## CuDyS2 in Pnma, #62, at a temperature of 300 K
DFT (r2SCAN) results
50% thermal conductivity accumulation frequency at 100 nm grain size: 44 1/cm
90% thermal conductivity accumulation frequency at 100 nm grain size: 124 1/cm

## Ga3AgAs2Se2 in P-4m2, #115, at a temperature of 600 K
DFT (r2SCAN) results
50% thermal conductivity accumulation frequency at 100 nm grain size: 74 1/cm
90% thermal conductivity accumulation frequency at 100 nm grain size: 181 1/cm

## Ti2Fr2O5 in C2/m, #12, at a temperature of 300 K
r2SCAN+U results
50% thermal conductivity accumulation frequency at 100 nm grain size: 75 1/cm
90% thermal conductivity accumulation frequency at 100 nm grain size: 477 1/cm

## USm2S5 in Pnma, #62, at a temperature of 600 K
DFT (r2SCAN) results
50% thermal conductivity accumulation frequency at 100 nm grain size: 44 1/cm
90% thermal conductivity accumulation frequency at 100 nm grain size: 117 1/cm

## Sn3O4 in P42/mbc, #135, at a temperature of 300 K
DFT (r2SCAN) results
50% thermal conductivity accumulation frequency at 100 nm grain size: 50 1/cm
90% thermal conductivity accumulation frequency at 100 nm grain size: 233 1/cm

## beta-CrPO4 in Cmcm, at 300 K
r2SCAN+U results
50% thermal conductivity accumulation frequency at 100 nm grain size: 153 1/cm
90% thermal conductivity accumulation frequency at 100 nm grain size: 309 1/cm

## PtAc2RaO5 in P4/mbm, #127, at a temperature of 300 K
DFT (r2SCAN) results
50% thermal conductivity accumulation frequency at 100 nm grain size: 83 1/cm
90% thermal conductivity accumulation frequency at 100 nm grain size: 284 1/cm

## Al4VO7 in Cmcm, at 600 K
r2SCAN+U results
50% thermal conductivity accumulation frequency at 100 nm grain size: 117 1/cm
90% thermal conductivity accumulation frequency at 100 nm grain size: 431 1/cm

## GaCu2TbSr2O7 in Ima2, #46, at a temperature of 300 K
DFT (r2SCAN) results
50% thermal conductivity accumulation frequency at 100 nm grain size: 76 1/cm
90% thermal conductivity accumulation frequency at 100 nm grain size: 389 1/cm

## Ge2TeSe in Pmc21, at 300 K
r2SCAN+rVV10 results
50% thermal conductivity accumulation frequency at 100 nm grain size: 62 1/cm
90% thermal conductivity accumulation frequency at 100 nm grain size: 121 1/cm

## Ag3Ho2CsTe5 in Cmcm, #63, at a temperature of 300 K
r2SCAN+rVV10 results
50% thermal conductivity accumulation frequency at 100 nm grain size: 24 1/cm
90% thermal conductivity accumulation frequency at 100 nm grain size: 63 1/cm

## NiY2BaO5 in Immm, #71, at a temperature of 300 K
r2SCAN+U results
50% thermal conductivity accumulation frequency at 100 nm grain size: 88 1/cm
90% thermal conductivity accumulation frequency at 100 nm grain size: 303 1/cm

## Tb2S3 in Pnma, #62, at a temperature of 300 K
DFT (r2SCAN) results
50% thermal conductivity accumulation frequency at 100 nm grain size: 64 1/cm
90% thermal conductivity accumulation frequency at 100 nm grain size: 137 1/cm

## FrNiAlF6 in Imma, at 300 K
r2SCAN+U results
50% thermal conductivity accumulation frequency at 100 nm grain size: 125 1/cm
90% thermal conductivity accumulation frequency at 100 nm grain size: 442 1/cm

## CrPt2Se6 in C2/m, #12, at a temperature of 300 K
r2SCAN+rVV10 results
50% thermal conductivity accumulation frequency at 100 nm grain size: 59 1/cm
90% thermal conductivity accumulation frequency at 100 nm grain size: 104 1/cm

## wurtzite-stannite CdLi2GeS4, at a temperature of 600 K
DFT (r2SCAN) results
50% thermal conductivity accumulation frequency at 100 nm grain size: 41 1/cm
90% thermal conductivity accumulation frequency at 100 nm grain size: 129 1/cm

## InAgSeS in Cc, #9, at a temperature of 300 K
r2SCAN+rVV10 results
50% thermal conductivity accumulation frequency at 100 nm grain size: 38 1/cm
90% thermal conductivity accumulation frequency at 100 nm grain size: 125 1/cm

## Cu2Li2TeO6 in C2/m, #12, at a temperature of 300 K
DFT (r2SCAN) results
50% thermal conductivity accumulation frequency at 100 nm grain size: 80 1/cm
90% thermal conductivity accumulation frequency at 100 nm grain size: 223 1/cm

## CdMgO2 in R-3m, #166, at a temperature of 600 K
DFT (r2SCAN) results
50% thermal conductivity accumulation frequency at 100 nm grain size: 110 1/cm
90% thermal conductivity accumulation frequency at 100 nm grain size: 331 1/cm

## Sr4Zr4O11 in Pm, at 300 K
DFT (r2SCAN) results
50% thermal conductivity accumulation frequency at 100 nm grain size: 76 1/cm
90% thermal conductivity accumulation frequency at 100 nm grain size: 387 1/cm

## double perovskite TiZnLa2O6, at a temperature of 300 K
DFT (r2SCAN) results
50% thermal conductivity accumulation frequency at 100 nm grain size: 66 1/cm
90% thermal conductivity accumulation frequency at 100 nm grain size: 224 1/cm

## Ga2Mg2S5 in P-3m1, #164, at a temperature of 600 K
r2SCAN+rVV10 results
50% thermal conductivity accumulation frequency at 100 nm grain size: 92 1/cm
90% thermal conductivity accumulation frequency at 100 nm grain size: 162 1/cm

## AgLa2P2O in C2/m, #12, at a temperature of 300 K
DFT (r2SCAN) results
50% thermal conductivity accumulation frequency at 100 nm grain size: 59 1/cm
90% thermal conductivity accumulation frequency at 100 nm grain size: 167 1/cm

## GaCa2SbO6 in P21/c, #14, at a temperature of 600 K
DFT (r2SCAN) results
50% thermal conductivity accumulation frequency at 100 nm grain size: 93 1/cm
90% thermal conductivity accumulation frequency at 100 nm grain size: 384 1/cm

## Y4Ga2O9 in P21/c, at 300 K
DFT (r2SCAN) results
50% thermal conductivity accumulation frequency at 100 nm grain size: 56 1/cm
90% thermal conductivity accumulation frequency at 100 nm grain size: 164 1/cm

## V3Ba2O9 in P21, #4, at a temperature of 300 K
r2SCAN+U results
50% thermal conductivity accumulation frequency at 100 nm grain size: 57 1/cm
90% thermal conductivity accumulation frequency at 100 nm grain size: 403 1/cm

## InLaS3 in Pnma, #62, at a temperature of 300 K
DFT (r2SCAN) results
50% thermal conductivity accumulation frequency at 100 nm grain size: 56 1/cm
90% thermal conductivity accumulation frequency at 100 nm grain size: 160 1/cm

## Au2SrSe2 in I41/amd, #141, at a temperature of 300 K
r2SCAN+rVV10 results
50% thermal conductivity accumulation frequency at 100 nm grain size: 64 1/cm
90% thermal conductivity accumulation frequency at 100 nm grain size: 129 1/cm

## Ga2SbP in I-42d, at 600 K
DFT (r2SCAN) results
50% thermal conductivity accumulation frequency at 100 nm grain size: 62 1/cm
90% thermal conductivity accumulation frequency at 100 nm grain size: 143 1/cm

## InP2S6 in R3, #146, at a temperature of 300 K
r2SCAN+rVV10 results
50% thermal conductivity accumulation frequency at 100 nm grain size: 41 1/cm
90% thermal conductivity accumulation frequency at 100 nm grain size: 72 1/cm

## FeCaO2Cl in C2/m, #12, at a temperature of 600 K
r2SCAN+U results
50% thermal conductivity accumulation frequency at 100 nm grain size: 83 1/cm
90% thermal conductivity accumulation frequency at 100 nm grain size: 299 1/cm

## CsP7 in Pbcm, #57, at a temperature of 300 K
r2SCAN+rVV10 results
50% thermal conductivity accumulation frequency at 100 nm grain size: 114 1/cm
90% thermal conductivity accumulation frequency at 100 nm grain size: 265 1/cm